Sn(NMe2)4 adsorbed on fluorinated anatase TiO2(101), with 5.2 terminal F and 5.2 bridging F per nm², coverage 0.86 per nm², reacted: its Sn on 2 F, rearranged, and in the adsorbate 1 Sn-N bond opened and 1 N-N bond formed | RPBE-D3//r2SCAN+rVV10 (remark: not checked against measurements; electrons probably enter the slab's conduction band, so it's sensitive to the cell and method; other products may be lower) | reactive adsorption energy from the gas (negative if exothermic): -1.18 eV
Zr(NEtMe)4 adsorbed on hydroxylated bixbyite In2O3(111), with 3.4 bridging OH per nm², coverage 0.56 per nm², reacted: ZrC12H33N4 (with H from the surface, on O) | RPBE-D3//r2SCAN+rVV10 (remark: not checked against measurements; other products may be lower) | reactive adsorption energy from the gas (negative if exothermic): -1.97 eV
Ta(NtBu)(NEt2)3 adsorbed on Ge(100)-(2×1), with one OH and one H on each dimer, and every OH on the same side of the row, coverage 0.39 per nm², reacted: TaC16H40N4 (with H from the surface, on O) | RPBE-D3//r2SCAN+rVV10 (remark: not checked against measurements; other products may be lower) | reactive adsorption energy from the gas (negative if exothermic): -1.66 eV
ZnEt2 adsorbed on GaN(0001), with three F for every four top Ga atoms, coverage 0.95 per nm², reacted: split into ZnC2H5 (on F) and C2H5 (on Ga), 1 Zn-C bond opened | ωB97M-V//r2SCAN+rVV10 (remark: not checked against measurements; the slab has an unscreened polarization field; other products may be lower) | reactive adsorption energy from the gas (negative if exothermic): -3.34 eV
hexafluoroacetylacetone (enol) adsorbed on hydroxylated monoclinic HfO2(001), with 7.6 bridging OH per nm², coverage 0.95 per nm², reacted: split into C5HO2F6 (on Hf) and H (on O), 1 O-H bond opened | rev-vdW-DF2//r2SCAN+rVV10 (remark: not checked against measurements; other products may be lower) | reactive adsorption energy from the gas (negative if exothermic): -1.31 eV
HBr adsorbed on bare β-Si3N4(10-10), coverage 0.76 per nm², reacted: split into Br (on Si) and H (on N), 1 Br-H bond opened | rev-vdW-DF2//r2SCAN+rVV10 (remark: not checked against measurements; other products may be lower) | reactive adsorption energy from the gas (negative if exothermic): -3.94 eV